Calculated properties

At the GGA-PBEsol level, Li₂Cu₅S₅ [C2] shows a V/N of 15.2 A^3/atom.